Simulation summary

Crystal, Space group, Functional, Enthalpy of formation [eV per atom]
ScInS2, P63/mmc, DFT (r2SCAN), -1.5
PbHfO3, R3c, DFT (PBEsol), -2.6
TlPo, Fm-3m, DFT (r2SCAN), -0.1
BaBi2, P21/m, r²SCAN+rVV10, -0.8
SrBe2Ge2, I4/mmm, DFT (PBEsol), -0.3
Mo3Pt, P21/m, DFT (r2SCAN), -0.1
RhNbO4, Cmm2, vdW-DF-cx, -1.9
ThBeSn, I41md, DFT (r2SCAN), -0.5
NaCaBi, Pnma, HSE06+D3, -0.9
Sr4SnW2O12, R-3, DFT (r2SCAN), -2.8
AsOBr, P21, r²SCAN+D4, -0.9
RbTl3Br3Cl, Pm-3m, DFT (r2SCAN), -1.3